Computed values

## hydroxylated (101) face of α-cristobalite (SiO2) bearing 4.9 Q³ silanols per nm², etch step (*O)3Si(SH) + HF(g) → (*O)3SiF + H2S(g) (HF replacing SH), 1.63 nm² cell
transition-state theory on RPBE//r²SCAN+rVV10 results
remark: r2SCAN+rVV10 missed its lab check on barriers
log10 of the rate of crossing the barrier in s⁻¹ (from the gas at 1 Torr, per free site, 25 °C): -16.5
log10 of the rate of crossing the barrier in s⁻¹ (from the gas at 1 Torr, per free site, 250 °C): -8.3
log10 of the rate of crossing the barrier in s⁻¹ (from the gas at 1 Torr, per free site, 600 °C): -3.8
log10 of the rate constant of crossing the barrier in s⁻¹ (from the adsorbed state, 25 °C): -12.0
log10 of the rate constant of crossing the barrier in s⁻¹ (from the adsorbed state, 250 °C): -1.6
log10 of the rate constant of crossing the barrier in s⁻¹ (from the adsorbed state, 600 °C): 4.0

## Cl-covered Si(001)-2×1, strained by −3.0% in its plane, reaction SiCl2(g) + Cl* → SiCl3* (insertion in a surface bond) at a surface Si atom, 2.22 nm² cell
transition-state theory on r²SCAN+rVV10 results
remark: not checked against measurements
log10 of the rate of crossing the barrier in s⁻¹ (from the gas at 1 Torr, per free site, 400 °C): -0.5
log10 of the rate of crossing the barrier in s⁻¹ (from the gas at 1 Torr, per free site, 600 °C): -0.1
log10 of the rate of crossing the barrier in s⁻¹ (from the gas at 1 Torr, per free site, 800 °C): 0.2
log10 of the rate of crossing the barrier in s⁻¹ (from the gas at 1 Torr, per free site, 1000 °C): 0.5
log10 of the rate constant of crossing the barrier in s⁻¹ (from the adsorbed state, 400 °C): 8.4
log10 of the rate constant of crossing the barrier in s⁻¹ (from the adsorbed state, 600 °C): 9.0

## H-terminated Ge(111), reaction Si3H8(g) + H* → Si2H5* + SiH4(g) (exchange with a surface group; the molecule's Si atom gives one of its own H atoms to the leaving group, and takes the surface's) at a surface Ge atom, 1.25 nm² cell
transition-state theory on ωB97M-V//r²SCAN+rVV10 with a CCSD(T) cluster correction results
remark: not checked against measurements
log10 of the rate of crossing the barrier in s⁻¹ (from the gas at 1 Torr, per free site, 300 °C): -11.3
log10 of the rate of crossing the barrier in s⁻¹ (from the gas at 1 Torr, per free site, 400 °C): -9.4
log10 of the rate of crossing the barrier in s⁻¹ (from the gas at 1 Torr, per free site, 500 °C): -8.0
log10 of the rate constant of crossing the barrier in s⁻¹ (from the adsorbed state, 300 °C): -3.2
log10 of the rate constant of crossing the barrier in s⁻¹ (from the adsorbed state, 400 °C): -1.0
log10 of the rate constant of crossing the barrier in s⁻¹ (from the adsorbed state, 500 °C): 0.7

## β-Si3N4(0001) terminated with 6.0 NH2/nm² and 6.0 NH/nm², etch step (*N)2(*NH)Si(NH2) + H2O(g) → (*N)2Si(NH2)(OH)···*NH2 (H2O adding across the Si-N back bond (to *NH)), 1.50 nm² cell
transition-state theory on HSE06-D3(BJ)//r²SCAN+rVV10 results
remark: r2SCAN+rVV10 missed its lab check on barriers
log10 of the rate of crossing the barrier in s⁻¹ (from the gas at 1 Torr, per free site, 25 °C): -24.3
log10 of the rate of crossing the barrier in s⁻¹ (from the gas at 1 Torr, per free site, 250 °C): -13.2
log10 of the rate of crossing the barrier in s⁻¹ (from the gas at 1 Torr, per free site, 600 °C): -7.1
log10 of the rate constant of crossing the barrier in s⁻¹ (from the adsorbed state, 25 °C): -20.1
log10 of the rate constant of crossing the barrier in s⁻¹ (from the adsorbed state, 250 °C): -6.4
log10 of the rate constant of crossing the barrier in s⁻¹ (from the adsorbed state, 600 °C): 0.9

## (100)-(2×1) Si0.5Ge0.5 with one Cl on each dimer atom, etch step (*Si)2(*SiCl)GeCl + Cl2(g) → (*Si)2GeCl2 + *SiCl2 (Cl2 breaking the Ge-Si dimer bond), at a site where one Ge atom starts bonded to Cl at 2.16, Si at 2.40, Si at 2.41, Si at 2.46 Å, 1.22 nm² cell
transition-state theory on HSE06-D3(BJ)//r²SCAN+rVV10 results
remark: r2SCAN+rVV10 missed its lab check on barriers; a lower path may exist; one random arrangement of the alloy
log10 of the rate of crossing the barrier in s⁻¹ (from the gas at 1 Torr, per free site, 25 °C): -22.1
log10 of the rate of crossing the barrier in s⁻¹ (from the gas at 1 Torr, per free site, 250 °C): -11.7
log10 of the rate of crossing the barrier in s⁻¹ (from the gas at 1 Torr, per free site, 600 °C): -6.1
log10 of the rate constant of crossing the barrier in s⁻¹ (from the adsorbed state, 25 °C): -15.4
log10 of the rate constant of crossing the barrier in s⁻¹ (from the adsorbed state, 250 °C): -3.9